Computed values

compound & space group & system & method & remark & γ$_{surf}$ [J m⁻²] \\
\hline
Nb$_{13}$Ti$_{3}$ & Pm-3m & (110) surface plane & r²SCAN & - & 2.12 \\
ZnCuAgGeTe$_{4}$ & I-4 & (112) surface plane & r²SCAN & may be polar & 0.40 \\
MgGa2SnN4 & I-4 & (112) surface & r²SCAN & may be polar & 2.45 \\
LaTeI & Pmmn & (001) surface & r²SCAN & - & 0.03 \\
Sc$_{2}$AsS & P6$_{3}$/mmc & (10-10) surface plane & r²SCAN & - & 0.92 \\
TaInMg$_{2}$O$_{6}$ & R3 & (10-17) surface plane & r²SCAN & - & 1.45 \\
L-Mg$_{2}$NF & - & (100) surface plane & r²SCAN & - & 1.08 \\
FeCo2 & P-3m1 & (21-30) surface & r²SCAN & - & 2.72 \\